Calculated properties

r²SCAN run on trigonal SrLaCu2As2 (P-3m1), at the lattice parameters of SrLaPt2As2 finished: density of states within about 0.2 eV of the Fermi level = 0.336 states/eV per atom, Drude plasma energy (mean over directions) = 2.471 eV, Drude plasma energy (in the basal plane) = 2.954 eV, Drude plasma energy (along c) = 0.929 eV, resistivity times mean free path, ρλ (mean over directions) = 31.36 10⁻¹⁶ Ω m², resistivity times mean free path, ρλ (in the basal plane) = 22.29 10⁻¹⁶ Ω m²
SCAN+rVV10 run on Mg3NiO4 (Pm-3m), -3% uniaxial strain along [110] finished: net moment = 0.00 μB/atom